DFT results

LiCeCuP2 [P3m1] / HSE06 / calculated energy gap: 1.17 eV